Relaxed structures from a DFT study of O on Si's site at the intrinsic stacking fault on (111) in SiC (F-43m)

They can include metastable forms, forms that only their symmetry keeps from distorting, and reference structures, such as a clean host or a free molecule. Many lattices were held, and may come from another functional. Learned potentials proposed many of the starting structures, and made any amorphous part.

A periodic cell with the fault and a point defect at one site (132 C, 1 O and 131 Si atoms), relaxed in r2SCAN:
264
Lattice="9.2362 -5.3325 0 0 10.6651 0 0 0 27.6685" pbc="T T T"
C 4.622 -2.665 1.875
C 7.701 -2.665 1.874
C 0.005 0.001 1.873
C 3.083 0.002 1.875
C 6.162 0.001 1.875
C 1.544 2.667 1.874
C 4.624 2.668 1.873
C 7.702 2.668 1.874
C 0.005 5.333 1.875
C 3.083 5.333 1.875
C 6.162 5.334 1.874
C 1.544 8 1.874
Si 6.161 -3.554 2.503
Si 1.543 -0.888 2.503
Si 4.622 -0.888 2.503
Si 7.7 -0.888 2.503
Si 0.004 1.778 2.503
Si 3.083 1.779 2.502
Si 6.162 1.779 2.502
Si 1.543 4.444 2.503
Si 4.622 4.445 2.503
Si 7.701 4.445 2.502
Si 0.004 7.11 2.502
Si 3.082 7.111 2.503
C 4.618 -0.89 4.39
C 7.696 -0.891 4.39
C 0 1.776 4.39
C 3.079 1.776 4.389
C 6.157 1.776 4.389
C 1.539 4.442 4.39
C 4.618 4.443 4.39
C 7.696 4.442 4.389
C -0.001 7.108 4.389
C 3.078 7.109 4.39
C 6.157 7.109 4.389
C 1.539 9.775 4.39
Si 6.156 -1.779 5.018
Si 9.235 -1.78 5.018
Si 1.538 0.887 5.018
Si 4.617 0.887 5.018
Si 7.696 0.887 5.018
Si 3.078 3.553 5.018
Si 6.156 3.553 5.018
Si 9.235 3.553 5.018
Si 1.538 6.219 5.018
Si 4.617 6.22 5.018
Si 7.695 6.219 5.018
Si 3.077 8.886 5.018
C 6.152 -1.781 6.905
C 9.232 -1.782 6.905
C 1.534 0.885 6.905
C 4.613 0.885 6.905
C 7.692 0.884 6.904
C 3.074 3.551 6.905
C 6.152 3.551 6.905
C 9.23 3.551 6.905
C 1.534 6.217 6.905
C 4.612 6.218 6.905
C 7.691 6.217 6.905
C 3.073 8.884 6.905
Si 7.691 -2.671 7.533
Si 3.073 -0.004 7.534
Si 6.152 -0.004 7.533
Si 9.231 -0.005 7.533
Si 1.534 2.661 7.534
Si 4.612 2.662 7.534
Si 7.69 2.661 7.533
Si 3.073 5.328 7.533
Si 6.15 5.328 7.533
Si 9.23 5.328 7.533
Si 1.533 7.994 7.533
Si 4.612 7.995 7.533
C 7.687 -2.674 9.42
C 3.069 -0.006 9.421
C 6.148 -0.006 9.419
C 9.228 -0.008 9.42
C 1.53 2.659 9.421
C 4.607 2.659 9.422
C 7.685 2.658 9.42
C 3.069 5.326 9.42
C 6.145 5.325 9.42
C 9.225 5.325 9.419
C 1.529 7.992 9.42
C 4.607 7.994 9.42
Si 9.226 -3.563 10.048
Si 4.608 -0.893 10.05
Si 7.686 -0.896 10.047
Si 9.225 1.769 10.047
Si 1.531 4.436 10.05
Si 7.684 4.435 10.044
Si 3.068 7.103 10.047
Si 6.145 7.103 10.046
Si 1.528 9.77 10.048
Si 3.068 1.77 10.051
Si 6.144 1.769 10.051
Si 4.605 4.435 10.051
C 9.222 -3.564 11.935
C 4.605 -0.893 11.937
C 7.682 -0.898 11.931
C 3.062 1.767 11.94
C 6.137 1.766 11.94
C 9.221 1.766 11.931
C 1.53 4.433 11.937
C 4.599 4.431 11.941
C 7.679 4.433 11.926
C 3.064 7.101 11.931
C 6.141 7.101 11.931
C 1.525 9.767 11.935
Si 6.143 -1.787 12.566
Si 9.223 -1.783 12.564
Si 1.524 0.879 12.571
Si 4.594 0.882 12.583
Si 7.679 0.879 12.566
Si 3.062 3.536 12.583
Si 6.141 3.545 12.567
Si 9.218 3.544 12.56
Si 1.525 6.212 12.566
Si 4.601 6.21 12.566
Si 7.679 6.209 12.56
Si 3.068 8.878 12.564
C 9.223 -1.782 14.448
C 9.21 3.541 14.443
C 7.672 6.204 14.443
C 3.069 8.877 14.448
C 6.142 -1.788 14.458
C 1.507 0.869 14.476
C 4.58 0.883 14.49
C 7.673 0.878 14.456
C 3.055 3.524 14.49
C 6.136 3.542 14.458
C 1.523 6.212 14.458
C 4.597 6.205 14.456
Si 9.203 -3.565 15.085
Si 4.602 -0.902 15.094
Si 7.683 -0.899 15.088
Si 6.134 1.767 15.092
Si 9.215 1.768 15.084
Si 1.521 4.435 15.094
Si 4.598 4.428 15.092
Si 7.679 4.432 15.081
Si 3.063 7.102 15.087
Si 6.139 7.096 15.084
Si 1.515 9.751 15.085
Si 3.016 1.741 15.153
C 9.052 -3.457 16.913
C 1.533 9.566 16.913
C 4.614 -0.899 16.986
C 7.68 -0.882 16.978
C 6.135 1.773 16.983
C 9.212 1.76 16.974
C 1.529 4.444 16.986
C 4.604 4.424 16.982
C 7.678 4.432 16.971
C 3.076 7.09 16.978
C 6.131 7.096 16.974
C 3.042 1.755 17.124
Si 6.156 -1.79 17.602
Si 9.228 -1.771 17.607
Si 4.628 0.862 17.639
Si 7.68 0.885 17.605
Si 6.147 3.548 17.604
Si 3.061 3.575 17.639
Si 9.219 3.55 17.596
Si 1.529 6.225 17.602
Si 4.608 6.207 17.605
Si 7.685 6.207 17.596
Si 3.082 8.876 17.607
O 1.803 1.04 17.827
C 1.651 0.952 19.417
C 7.713 -4.437 19.475
C 3.096 -1.774 19.49
C 6.174 -1.775 19.49
C 4.658 0.89 19.509
C 7.712 0.897 19.491
C 0.013 3.566 19.49
C 3.1 3.587 19.509
C 6.17 3.561 19.489
C 1.551 6.232 19.49
C 4.634 6.229 19.491
C 0.015 8.896 19.476
Si 0.041 0.023 20.033
Si 4.636 -2.661 20.117
Si 7.714 -2.662 20.112
Si 3.131 -0.001 20.109
Si 6.188 0.001 20.126
Si 1.566 2.71 20.109
Si 4.637 2.676 20.123
Si 7.712 2.677 20.113
Si 0.014 5.344 20.117
Si 6.176 5.339 20.113
Si 3.095 5.357 20.126
Si 1.552 8.009 20.112
C 0.042 0.023 21.95
C 4.633 -2.658 22.003
C 7.713 -2.66 21.999
C 3.095 0.01 21.994
C 6.178 0.006 22.009
C 1.558 2.674 21.994
C 4.636 2.675 22.006
C 7.715 2.676 21.998
C 0.015 5.34 22.003
C 3.095 5.346 22.009
C 6.176 5.342 21.998
C 1.553 8.008 21.999
Si 6.174 -3.547 22.628
Si 1.557 -0.878 22.616
Si 4.636 -0.882 22.629
Si 7.715 -0.884 22.632
Si 0.019 1.787 22.616
Si 3.096 1.786 22.626
Si 6.176 1.786 22.63
Si 1.556 4.454 22.629
Si 4.636 4.454 22.63
Si 7.725 4.459 22.605
Si 0.016 7.118 22.628
Si 3.093 7.121 22.632
C 6.17 -3.548 24.514
C 1.552 -0.88 24.506
C 4.63 -0.881 24.515
C 7.711 -0.884 24.517
C 0.014 1.782 24.506
C 3.092 1.784 24.512
C 6.172 1.785 24.515
C 1.553 4.449 24.515
C 4.633 4.451 24.515
C 7.718 4.455 24.499
C 0.013 7.116 24.514
C 3.091 7.118 24.517
Si 7.711 -4.437 25.137
Si 3.089 -1.77 25.141
Si 6.169 -1.772 25.143
Si 1.552 0.895 25.139
Si 4.631 0.896 25.142
Si 7.71 0.894 25.143
Si 0.013 3.559 25.141
Si 3.093 3.561 25.142
Si 6.175 3.564 25.136
Si 1.551 6.227 25.143
Si 4.631 6.228 25.143
Si 0.014 8.895 25.137
C 7.707 -4.44 27.025
C 3.087 -1.772 27.028
C 6.166 -1.773 27.029
C 1.548 0.893 27.026
C 4.627 0.893 27.028
C 7.706 0.892 27.029
C 0.009 3.557 27.028
C 3.088 3.559 27.028
C 6.17 3.561 27.024
C 1.548 6.224 27.029
C 4.627 6.226 27.029
C 0.009 8.892 27.025
Si 4.626 -2.662 27.656
Si 7.705 -2.663 27.656
Si 0.008 0.004 27.655
Si 3.087 0.004 27.656
Si 6.166 0.004 27.657
Si 1.548 2.669 27.656
Si 4.628 2.671 27.654
Si 7.706 2.67 27.655
Si 0.008 5.335 27.656
Si 3.087 5.336 27.657
Si 6.167 5.337 27.655
Si 1.547 8.002 27.656

A periodic cell with the fault and a point defect at one site (132 C, 1 O and 131 Si atoms), relaxed in r2SCAN:
264
Lattice="9.2362 -5.3325 0 0 10.6651 0 0 0 27.6685" pbc="T T T"
C 4.619 -2.667 1.88
C 7.698 -2.667 1.88
C 0.001 0 1.88
C 3.08 -0.001 1.88
C 6.158 -0.001 1.88
C 1.541 2.666 1.879
C 4.619 2.666 1.879
C 7.697 2.666 1.88
C 0.001 5.332 1.88
C 3.08 5.332 1.879
C 6.159 5.332 1.88
C 1.54 7.998 1.88
Si 6.159 -3.555 2.507
Si 1.54 -0.89 2.507
Si 4.619 -0.89 2.507
Si 7.698 -0.889 2.507
Si 0.001 1.777 2.507
Si 3.08 1.777 2.507
Si 6.158 1.777 2.507
Si 1.54 4.443 2.506
Si 4.619 4.444 2.506
Si 7.698 4.444 2.507
Si 0 7.11 2.507
Si 3.08 7.11 2.507
C 6.159 -3.555 4.393
C 1.54 -0.89 4.393
C 4.619 -0.89 4.393
C 7.697 -0.889 4.393
C 0.001 1.778 4.392
C 3.079 1.777 4.392
C 6.158 1.777 4.392
C 1.54 4.444 4.392
C 4.619 4.444 4.392
C 7.698 4.444 4.393
C 0 7.11 4.393
C 3.079 7.11 4.393
Si 7.698 -4.444 5.02
Si 3.079 -1.778 5.021
Si 6.158 -1.778 5.021
Si 1.54 0.888 5.019
Si 4.619 0.888 5.019
Si 7.697 0.889 5.02
Si 0 3.555 5.019
Si 3.079 3.555 5.019
Si 6.159 3.555 5.019
Si 1.54 6.221 5.019
Si 4.619 6.221 5.019
Si 0 8.887 5.021
C 7.699 -4.443 6.906
C 3.079 -1.779 6.907
C 6.159 -1.778 6.908
C 1.54 0.888 6.905
C 4.619 0.888 6.905
C 7.696 0.889 6.906
C 0 3.556 6.905
C 3.079 3.555 6.904
C 6.159 3.556 6.905
C 1.54 6.221 6.905
C 4.619 6.221 6.905
C 0 8.887 6.908
Si 7.699 -2.666 7.535
Si 0.001 0 7.534
Si 3.079 0 7.532
Si 6.158 0 7.534
Si 1.539 2.667 7.53
Si 4.619 2.667 7.53
Si 7.696 2.666 7.535
Si -0.001 5.334 7.532
Si 3.079 5.332 7.531
Si 6.16 5.334 7.532
Si 1.54 7.997 7.534
Si 4.619 7.997 7.534
C 7.701 -2.666 9.423
C 0.002 -0.001 9.421
C 3.079 0.001 9.418
C 6.157 -0.001 9.421
C 9.234 0.002 9.416
C 1.539 2.668 9.414
C 4.62 2.668 9.414
C 7.694 2.666 9.423
C 3.079 5.331 9.416
C 6.161 5.335 9.416
C 1.539 7.996 9.42
C 4.619 7.995 9.42
Si 6.161 -3.556 10.049
Si 4.617 -0.892 10.043
Si 7.698 -0.888 10.048
Si 0.006 1.777 10.048
Si 3.079 1.784 10.035
Si 6.153 1.777 10.048
Si 9.234 1.777 10.049
Si 1.536 4.446 10.041
Si 4.622 4.446 10.041
Si 7.697 4.445 10.048
Si 3.079 7.105 10.048
Si 1.542 9.773 10.043
C 6.166 -3.554 11.937
C 4.614 -0.894 11.928
C 7.697 -0.888 11.935
C 0.014 1.776 11.94
C 3.079 1.795 11.921
C 6.145 1.775 11.941
C 9.229 1.779 11.937
C 1.532 4.448 11.918
C 4.627 4.448 11.918
C 7.697 4.445 11.935
C 3.079 7.102 11.934
C 1.544 9.771 11.928
Si 1.57 0.887 12.543
Si 4.589 0.887 12.543
Si 7.711 -4.442 12.568
Si 6.158 -1.775 12.563
Si 7.684 0.89 12.568
Si 0.007 3.559 12.565
Si 3.079 3.577 12.569
Si 6.152 3.559 12.565
Si 1.534 6.218 12.568
Si 4.625 6.218 12.568
Si 0 8.891 12.563
Si 3.079 8.875 12.562
C 1.68 0.852 14.448
C 4.478 0.852 14.448
C 3.079 3.766 14.394
C 7.757 -4.433 14.46
C 6.157 -1.763 14.456
C 7.638 0.899 14.46
C 0.006 3.566 14.457
C 6.153 3.565 14.457
C 1.51 6.241 14.46
C 4.649 6.241 14.46
C 0.001 8.902 14.456
C 3.079 8.856 14.456
O 3.079 1.454 14.937
Si 6.189 -3.542 15.088
Si 4.595 -0.921 15.099
Si 7.692 -0.882 15.09
Si 0.086 1.8 15.099
Si 6.072 1.799 15.099
Si 9.206 1.791 15.088
Si 1.539 4.456 15.09
Si 4.619 4.456 15.09
Si 7.703 4.451 15.09
Si 3.079 7.093 15.087
Si 1.563 9.744 15.099
C 6.168 -3.551 16.98
C 4.618 -0.897 16.985
C 7.699 -0.888 16.981
C 0.014 1.779 16.983
C 6.144 1.779 16.983
C 9.227 1.781 16.98
C 7.696 4.445 16.981
C 1.536 4.456 16.98
C 4.623 4.456 16.98
C 3.079 7.109 16.981
C 1.541 9.768 16.984
C 3.079 1.773 17.182
Si 7.703 -4.442 17.604
Si 6.163 -1.779 17.61
Si 1.529 0.874 17.618
Si 4.629 0.874 17.619
Si 7.692 0.89 17.604
Si 0.007 3.56 17.609
Si 3.079 3.575 17.581
Si 6.152 3.56 17.609
Si 9.232 3.554 17.61
Si 1.536 6.226 17.606
Si 4.623 6.226 17.606
Si 3.079 8.883 17.615
C 7.7 -4.444 19.492
C 6.161 -1.779 19.496
C 1.535 0.881 19.51
C 4.624 0.881 19.51
C 7.696 0.889 19.492
C 0.002 3.555 19.494
C 3.08 3.56 19.492
C 6.157 3.555 19.494
C 9.235 3.554 19.496
C 1.538 6.225 19.493
C 4.621 6.225 19.493
C 3.079 8.886 19.498
Si 4.621 -2.666 20.124
Si 7.7 -2.667 20.122
Si 3.079 -0.003 20.129
Si 6.164 -0.004 20.129
Si 1.542 2.667 20.12
Si 4.617 2.667 20.12
Si 7.696 2.665 20.122
Si 0.001 5.333 20.12
Si 3.08 5.338 20.119
Si 6.158 5.333 20.12
Si 9.231 5.328 20.129
Si 1.539 7.999 20.124
C 4.62 -2.666 22.01
C 7.699 -2.667 22.008
C 3.08 -0.002 22.013
C 6.16 -0.002 22.013
C 1.541 2.666 22.008
C 4.618 2.666 22.008
C 7.697 2.665 22.009
C 0.001 5.332 22.007
C 3.08 5.334 22.007
C 6.158 5.332 22.007
C 9.235 5.331 22.013
C 1.539 7.999 22.01
Si 6.159 -3.556 22.636
Si 1.539 -0.89 22.639
Si 4.62 -0.89 22.639
Si 7.7 -0.89 22.637
Si 0.001 1.777 22.636
Si 3.08 1.777 22.636
Si 6.158 1.777 22.636
Si 1.54 4.444 22.634
Si 4.619 4.444 22.634
Si 7.696 4.442 22.638
Si 0 7.11 22.636
Si 3.08 7.111 22.636
C 6.159 -3.556 24.522
C 1.54 -0.89 24.524
C 4.619 -0.889 24.524
C 7.699 -0.89 24.523
C 0.001 1.777 24.522
C 3.08 1.777 24.522
C 6.158 1.777 24.522
C 1.54 4.444 24.521
C 4.619 4.444 24.521
C 7.697 4.443 24.523
C 0 7.11 24.522
C 3.08 7.11 24.522
Si 7.698 -4.444 25.149
Si 6.159 -1.778 25.15
Si 1.54 0.888 25.15
Si 4.619 0.888 25.15
Si 7.698 0.888 25.149
Si 0.002 3.555 25.149
Si 3.08 3.555 25.148
Si 6.158 3.555 25.15
Si 1.54 6.221 25.149
Si 4.619 6.221 25.149
Si 0 8.887 25.15
Si 3.08 -1.778 25.15
C 7.698 -4.444 27.035
C 3.08 -1.778 27.036
C 6.159 -1.778 27.036
C 1.541 0.888 27.035
C 4.619 0.888 27.035
C 7.697 0.888 27.035
C 0.001 3.554 27.035
C 3.08 3.555 27.035
C 6.158 3.555 27.035
C 1.54 6.221 27.035
C 4.619 6.221 27.035
C 0.001 8.887 27.036
Si 4.619 -2.667 27.662
Si 7.698 -2.667 27.663
Si 0.001 0 27.662
Si 3.08 -0.001 27.663
Si 6.158 -0.001 27.663
Si 1.541 2.666 27.662
Si 4.619 2.666 27.662
Si 7.697 2.666 27.663
Si 0.001 5.332 27.662
Si 3.08 5.332 27.662
Si 6.158 5.332 27.662
Si 1.54 7.998 27.663

A periodic cell with the fault and a point defect at one site (132 C, 1 O and 131 Si atoms), relaxed in r2SCAN:
264
Lattice="9.2362 -5.3325 0 0 10.6651 0 0 0 27.6685" pbc="T T T"
C 7.694 -2.668 1.875
C 3.076 -0.002 1.875
C 6.154 -0.001 1.876
C 9.233 -0.002 1.875
C 1.537 2.665 1.874
C 4.615 2.665 1.875
C 7.694 2.665 1.875
C 3.076 5.331 1.875
C 6.155 5.331 1.875
C 9.233 5.331 1.875
C 1.536 7.997 1.875
C 4.615 7.997 1.875
Si 9.233 -3.556 2.503
Si 4.614 -0.89 2.504
Si 7.693 -0.89 2.504
Si 3.075 1.776 2.503
Si 6.154 1.777 2.504
Si 9.232 1.776 2.504
Si 1.536 4.442 2.503
Si 4.615 4.443 2.504
Si 7.693 4.443 2.504
Si 3.075 7.109 2.504
Si 6.154 7.109 2.504
Si 1.535 9.775 2.504
C 9.229 -3.554 4.389
C 4.61 -0.887 4.391
C 7.689 -0.887 4.391
C 3.071 1.779 4.39
C 6.15 1.779 4.391
C 9.228 1.778 4.391
C 1.533 4.445 4.389
C 4.611 4.446 4.391
C 7.689 4.445 4.391
C 3.071 7.112 4.391
C 6.15 7.112 4.391
C 1.531 9.777 4.391
Si 6.149 -1.775 5.02
Si 9.229 -1.776 5.018
Si 1.531 0.89 5.019
Si 4.61 0.891 5.02
Si 7.688 0.891 5.02
Si 3.071 3.557 5.019
Si 6.149 3.557 5.02
Si 9.227 3.556 5.02
Si 1.531 6.223 5.018
Si 4.61 6.225 5.02
Si 7.689 6.223 5.018
Si 3.07 8.89 5.02
C 6.145 -1.771 6.907
C 9.225 -1.774 6.904
C 1.528 0.892 6.905
C 4.606 0.893 6.907
C 7.683 0.893 6.907
C 3.068 3.559 6.905
C 6.145 3.56 6.908
C 9.222 3.557 6.908
C 1.528 6.224 6.904
C 4.607 6.228 6.908
C 7.686 6.226 6.904
C 3.066 8.892 6.907
Si 4.605 -2.658 7.539
Si 7.684 -2.661 7.531
Si 3.067 0.005 7.536
Si 6.143 0.006 7.538
Si 9.223 0.005 7.531
Si 1.528 2.67 7.532
Si 4.605 2.67 7.536
Si 7.681 2.669 7.539
Si 3.067 5.338 7.533
Si 6.146 5.339 7.533
Si 9.223 5.336 7.533
Si 1.526 8.001 7.533
C 4.6 -2.652 9.43
C 7.68 -2.657 9.416
C 3.063 0.009 9.425
C 6.139 0.008 9.428
C 9.217 0.007 9.416
C 1.525 2.672 9.418
C 4.6 2.672 9.425
C 7.674 2.671 9.43
C 3.064 5.339 9.419
C 6.144 5.343 9.418
C 9.22 5.338 9.418
C 1.522 8.002 9.418
Si 6.141 -3.544 10.048
Si 9.218 -3.546 10.041
Si 7.679 -0.881 10.048
Si 9.217 1.783 10.048
Si 1.52 4.451 10.041
Si 4.606 4.453 10.045
Si 7.68 4.452 10.049
Si 3.061 7.117 10.049
Si 1.523 9.779 10.045
Si 4.599 -0.872 10.065
Si 3.061 1.785 10.051
Si 6.131 1.782 10.065
C 6.138 -3.54 11.933
C 9.211 -3.54 11.92
C 7.674 -0.878 11.934
C 9.211 1.784 11.933
C 1.512 4.455 11.92
C 4.608 4.453 11.924
C 7.68 4.454 11.935
C 3.059 7.116 11.935
C 1.524 9.777 11.924
C 4.593 -0.86 11.966
C 3.046 1.794 11.953
C 6.119 1.781 11.966
Si 7.679 -4.431 12.563
Si 6.136 -1.762 12.571
Si 9.216 -1.769 12.557
Si 1.506 0.895 12.562
Si 4.555 0.923 12.628
Si 7.671 0.896 12.571
Si 3.054 3.578 12.562
Si 6.141 3.565 12.57
Si 9.22 3.562 12.563
Si 1.517 6.226 12.563
Si 4.602 6.229 12.563
Si 3.059 8.894 12.57
C 9.214 -1.767 14.447
C 1.35 0.784 14.39
C 3.073 3.768 14.39
C 6.14 -1.757 14.462
C 7.669 0.89 14.462
C 9.214 3.542 14.453
C 6.153 3.563 14.461
C 1.513 6.234 14.454
C 4.617 6.244 14.454
C 7.671 6.235 14.454
C 3.067 8.885 14.461
C 4.573 0.912 14.597
Si 6.147 -3.539 15.087
Si 9.224 -3.538 15.081
Si 4.596 -0.907 15.123
Si 7.683 -0.883 15.09
Si 6.16 1.802 15.123
Si 9.216 1.776 15.087
Si 1.517 4.442 15.081
Si 4.626 4.459 15.083
Si 7.694 4.454 15.083
Si 3.066 7.104 15.083
Si 1.527 9.759 15.082
O 3.338 1.625 15.292
C 3.18 1.717 16.902
C 6.173 -3.563 16.978
C 4.634 -0.92 17.001
C 7.707 -0.897 16.982
C 0.019 1.773 16.968
C 6.191 1.776 17.001
C 1.551 4.427 16.967
C 4.643 4.445 16.968
C 7.712 4.439 16.976
C 0.013 7.097 16.978
C 3.089 7.097 16.976
C 1.549 9.751 16.967
Si 1.567 0.865 17.537
Si 3.111 3.54 17.536
Si 7.715 -4.451 17.598
Si 6.177 -1.797 17.613
Si 4.679 0.851 17.618
Si 7.721 0.878 17.613
Si 0.014 3.545 17.601
Si 6.176 3.555 17.609
Si 1.553 6.206 17.598
Si 4.633 6.216 17.6
Si 0.01 8.875 17.6
Si 3.086 8.869 17.609
C 1.573 0.884 19.445
C 3.098 3.526 19.445
C 7.715 -4.451 19.484
C 6.174 -1.79 19.496
C 4.639 0.875 19.492
C 7.715 0.878 19.496
C 0.015 3.544 19.485
C 6.174 3.549 19.491
C 1.554 6.207 19.484
C 4.634 6.211 19.484
C 0.015 8.876 19.485
C 3.09 8.873 19.491
Si 7.714 -2.677 20.118
Si 0.023 -0.007 20.097
Si 3.095 -0.012 20.107
Si 6.178 -0.014 20.123
Si 1.559 2.653 20.094
Si 4.635 2.656 20.107
Si 7.712 2.658 20.117
Si 0.016 5.32 20.118
Si 3.095 5.313 20.096
Si 6.174 5.326 20.115
Si 1.552 7.985 20.115
Si 4.631 7.986 20.117
C 7.71 -2.675 22.003
C 0.018 -0.006 21.988
C 3.09 -0.008 21.995
C 6.169 -0.009 22.006
C 1.554 2.656 21.986
C 4.629 2.658 21.995
C 7.709 2.659 22.002
C 0.012 5.323 22.002
C 3.091 5.317 21.988
C 6.17 5.326 22
C 1.55 7.988 22
C 4.629 7.989 22.002
Si 6.169 -3.563 22.63
Si 4.628 -0.898 22.628
Si 7.709 -0.898 22.631
Si 0.014 1.77 22.623
Si 3.09 1.769 22.623
Si 6.168 1.771 22.628
Si 1.551 4.432 22.622
Si 4.63 4.435 22.624
Si 7.711 4.438 22.623
Si 0.01 7.101 22.63
Si 3.089 7.097 22.623
Si 1.551 9.767 22.624
C 4.624 -0.895 24.514
C 7.704 -0.895 24.516
C 0.009 1.771 24.511
C 3.086 1.771 24.511
C 6.164 1.772 24.514
C 1.547 4.436 24.511
C 4.625 4.437 24.512
C 7.706 4.439 24.511
C 0.007 7.103 24.515
C 3.085 7.101 24.511
C 6.165 7.104 24.515
C 1.547 9.77 24.512
Si 7.705 -4.449 25.141
Si 6.163 -1.783 25.143
Si 1.546 0.882 25.14
Si 4.624 0.883 25.142
Si 7.703 0.883 25.143
Si 0.007 3.548 25.141
Si 3.086 3.548 25.14
Si 6.165 3.55 25.14
Si 1.546 6.213 25.141
Si 4.625 6.215 25.141
Si 0.007 8.882 25.141
Si 3.084 8.88 25.14
C 6.159 -1.781 27.029
C 1.542 0.884 27.027
C 4.62 0.885 27.028
C 7.699 0.885 27.029
C 0.003 3.551 27.028
C 3.081 3.551 27.027
C 6.16 3.552 27.027
C 1.542 6.217 27.028
C 4.62 6.217 27.028
C 7.7 6.218 27.028
C 0.002 8.884 27.028
C 3.08 8.883 27.027
Si 7.698 -2.67 27.657
Si 3.08 -0.004 27.656
Si 6.158 -0.003 27.657
Si 1.541 2.662 27.656
Si 4.62 2.663 27.656
Si 7.698 2.663 27.657
Si 0.001 5.329 27.657
Si 3.08 5.329 27.657
Si 6.159 5.329 27.657
Si 1.54 7.995 27.657
Si 4.619 7.995 27.657
Si 0.002 10.662 27.656
